Computed values

Calculations on AlBaSn₃SrZn₄ (I2₁2₁2₁) with r²SCAN+SOC (remark: doubtful: it includes the strain energy of another functional's geometry) yield an E_f of -0.40 eV per atom.

Calculations on NbCrNi14 (P4/mmm) with DFT (PBEsol) yield a DOS within ~0.4 eV of EF of 1.487 states/eV per atom, a spin polarization near the Fermi level of -13.30 % and a maximum local spin moment of 1.121 μ_B.

Calculations on nickel(II) metavanadate (NiV₂O₆) (Amm2) with r2SCAN meta-GGA yield a maximum local spin moment of 1.642 μ_B.

Calculations on AsPtSbSr (Amm2) with PET-OMat-S (machine-learned potential) yield an E_f of -0.76 eV per atom.

Calculations on a (010)-oriented surface of barium vanadium trisulfide (BaVS₃) (Cmc2₁) (17.1 Å thick layer) with HSEsol yield a maximum local spin moment of 1.079 μ_B.

With SevenNet-l3i5 (machine-learned potential), we obtain for Bi₆GeO₁₄Si (C2) an elastic Debye temperature θD of 297.1 K.

With r2SCAN meta-GGA, we obtain for a neutral Ga vacancy in Sc3RhGa2 (P4/mmm) (24-atom cell) a DOS within ~0.4 eV of EF of 0.496 states/eV per atom.

With HISS, we obtain for a neutral Ru-on-Li antisite in LiCa2RuO6 (P21/c) (40-atom cell) a total spin moment per cell of 11 μ_B and a maximum local spin moment of 1.873 μ_B.

Calculations on Au₃CuIn₈ (P422) with r²SCAN+SOC yield a DOS within ~0.4 eV of EF of 0.332 states/eV per atom.

With SG4, we obtain for Ag₃SiTe₄ (Pmn2₁) (remark: doubtful: it includes the strain energy of another functional's geometry) an E_f of 0.02 eV per atom.

With B1WC, we obtain for Br₃ClO₄Pb₄Sr₂ (P1) (remark: doubtful: it includes the strain energy of another functional's geometry) an energy relative to the composition-weighted average of SrPb₂O₂Cl₂ and SrPb₂O₂Br₂ in their C2/m forms of 0.708 meV per atom.

Calculations on Ir₃Ru₇ (P6̄m2) with SCAN+rVV10 yield a DOS within ~0.4 eV of EF of 0.817 states/eV per atom.

With r²SCAN+D3(BJ), we obtain for the neutral Sᵢ defect in tungstenite (tungsten(IV) sulfide) (P6₃/mmc) (supercell of 24 atoms) (remark: doubtful: the cells may differ in a second way, such as a distortion that only some of them made, so their differences needn't come from the stated change) a maximum atomic displacement in the host lattice of 0.998 Å.

With DFT (PBEsol), we obtain for a (110)-oriented As₂La₄STe surface (Imma) (12.2 Å thick layer) an E_vac − EF of 2.92 eV.

With r2SCAN meta-GGA, we obtain for an isolated sheet of Se₆Sn₂Zr (R3̄) (1-layer slab) an ionization potential (IP) of 6.42 eV.

Calculations on a (010)-oriented O₆PbSnSr₂ surface (P2₁/c) (5.9 Å thick layer) with r²SCAN+rVV10 yield a surface formation energy of 1.24 J/m^2.

With r2SCAN meta-GGA, we obtain for a (100)-oriented Ba₂S₄V surface (I4/mmm) (11.5 Å thick layer) a DOS within ~0.2 eV of EF of 0.322 states/eV per atom, a spin polarization near the Fermi level of 95.86 % and a maximum local spin moment of 1.558 μ_B.

Calculations on a (11-20) film of LaAuAs (about 9 Å thick (on the ordered crystal's own axes), with Cu for the outermost Au) with HSE06 hybrid DFT yield a calculated band-gap energy of 0.00 eV.

With AM05, we obtain for Mg substituting for Bi (site 1 of 2) in MnBi2GeS6 (R3) (1 in 6) (remark: not the ground state; doubtful: the moment doesn't fit the electron count, so bands are partly filled on this k-mesh) a calculated energy gap between occupied and unoccupied states of 0.000 eV.

Calculations on AgAsGa₂SSe (C222₁) with r2SCAN meta-GGA yield a reciprocal of the direction-averaged inverse hole effective mass of 0.219 m0, a G_VRH of 26.17 GPa, a Hill Young's modulus EH of 69.24 GPa, a maximum phonon frequency at Γ (simulation cell) of 333.9 cm⁻¹, an energy relative to the composition-weighted average of AgGa₂AsSe₂ and AgGa₂AsS₂ in their I4̄m2 forms of -2.283 meV per atom and an isotropic Poisson ratio (VRH) of 0.323.

With HSE03, we obtain for beta-zirconium(IV) molybdate a calculated band-gap energy of 4.12 eV.

Calculations on AuSSe₂SrY (Pm) with PET-OMAD-S (machine-learned potential) (remark: doubtful: the cell and its end members may not have kept one structure) yield an energy relative to the composition-weighted average of SrYAuSe₃ and SrYAuS₃ in their P21/m forms of 18.01 meV per atom.

With HSE06 hybrid DFT, we obtain for As substituting for Te (site 1 of 2) in Cu2ZnSiSTe3 (Cm) (1 in 12) (remark: doubtful: the run may have ended in a false, metastable or unconverged electronic or spin state) a calculated largest energy gap near the Fermi level of 1.228 eV and a calculated energy gap between occupied and unoccupied states of 0.000 eV.

Calculations on MnO₆V₂Zr (R3) with MS1 yield a maximum local spin moment of 4.477 μ_B.